Calculated properties

1. vanadium on Mo's site beside a vacancy of S in free-standing monolayer 2H-MoS2: rev-vdW-DF2 (remark: a lower bound, as the guest's own compounds aren't counted; not checked against measurements) formation energy in charge state 0, Mo-rich conditions, with V in equilibrium with bcc V 1.56 eV, formation energy in charge state 0, S-rich conditions, with V in equilibrium with bcc V 0.22 eV
2. Se-site Ge in free-standing 2H-WSe2 single layer: HSE06 (remark: not checked against measurements) formation energy when neutral (from diamond-structure Ge and solid Se) 3.35 eV
3. W-site Ta paired with a neighbouring S vacancy in free-standing ML 2H-WS2: HSE06 (remark: a lower bound, as the guest's own compounds aren't counted; not checked against measurements) formation energy in charge state 0, W-rich conditions, with Ta in equilibrium with bcc Ta 1.09 eV, formation energy in charge state 0, S-rich conditions, with Ta in equilibrium with bcc Ta -0.28 eV